DFT results

formula & space group & functional & result \\
\hline
tetragonal cesium palladium selenide Cs₂PdSe₈ & I4₁/acd, no. 142 & r2SCAN+rVV10 & 5p-projected electron count per Cs site in the occupied bands 6.0; occupied Cs 5p band centre relative to the VBM -8.20 eV; 4d-projected electron count per Pd site in the occupied bands 9.1; occupied Pd 4d band centre relative to the VBM -2.33 eV; 4p-projected electron count per Se site in the occupied bands 4.3; occupied Se 4p band centre relative to the VBM -2.77 eV \\
orthorhombic yttrium platinum silicide Y₂PtSi₃ & Imm2, no. 44 & r2SCAN & 4d-projected electron count per Y site in the occupied bands 2.1; occupied Y 4d band center relative to the Fermi level -2.61 eV; 5d-projected electron count per Pt site in the occupied bands 9.0; occupied Pt 5d band center relative to the Fermi level -4.02 eV; 3p-projected electron count per Si site in the occupied bands 3.0; occupied Si 3p band center relative to the Fermi level -3.66 eV \\
ScCoAl3 & Pnma & r2SCAN & 3d-projected electron count per Sc site in the occupied bands 1.8; occupied Sc 3d band center relative to the Fermi level -1.80 eV; 3d-projected electron count per Co site in the occupied bands 8.1; occupied Co 3d band center relative to the Fermi level -1.81 eV; 3p-projected electron count per Al site in the occupied bands 2.3; occupied Al 3p band center relative to the Fermi level -3.45 eV \\
orthorhombic barium zinc germanide Ba₂Zn₃Ge & Fmmm, no. 69 & r2SCAN & 5p-projected electron count per Ba site in the occupied bands 6.0; occupied Ba 5p band center relative to the Fermi level -13.90 eV; 3d-projected electron count per Zn site in the occupied bands 10; occupied Zn 3d band center relative to the Fermi level -7.42 eV; 4s-projected electron count per Ge site in the occupied bands 1.8; occupied Ge 4s band center relative to the Fermi level -8.05 eV \\
cubic RhZn₃Ga intermetallic & P2₁3, no. 198 & r2SCAN & 4p-projected electron count per Ga site in the occupied bands 3.0; occupied Ga 4p band center relative to the Fermi level -4.28 eV \\
orthorhombic Fe₃NiIr₂ intermetallic & Cmmm, no. 65 & r2SCAN & 3d-projected electron count per Fe site in the occupied bands 6.5; occupied Fe 3d band center relative to the Fermi level -3.57 eV; 3d-projected electron count per Ni site in the occupied bands 8.8; occupied Ni 3d band center relative to the Fermi level -1.99 eV; 5d-projected electron count per Ir site in the occupied bands 8.1; occupied Ir 5d band center relative to the Fermi level -3.41 eV \\
triclinic C₁₆H₁₃N₃O₄ & P-1, no. 2 & r2SCAN+rVV10 & 2p-projected electron count per C site in the occupied bands 2.6; occupied C 2p band centre relative to the VBM -5.31 eV; 1s-projected electron count per H site in the occupied bands 0.6; occupied H 1s band centre relative to the VBM -5.90 eV; 2p-projected electron count per O site in the occupied bands 4.3; occupied O 2p band centre relative to the VBM -4.35 eV \\
triclinic C₁₅H₁₃Cl₃LuN₃O & P-1, no. 2 & r2SCAN+rVV10 & 2p-projected electron count per N site in the occupied bands 3.6; occupied N 2p band centre relative to the VBM -4.11 eV; 1s-projected electron count per H site in the occupied bands 0.6; occupied H 1s band centre relative to the VBM -5.81 eV; 5d-projected electron count per Lu site in the occupied bands 1.3; occupied Lu 5d band centre relative to the VBM -2.12 eV \\